Simulation summary

GaBAl$_6$N$_8$ (#216) by PBEsol -> mixing energy relative to GaAl$_3$N$_4$ and BAl$_3$N$_4$ in the P-43m structure 39.80 meV per atom, hole eff. mass (directional harmonic avg.) 0.647 m_e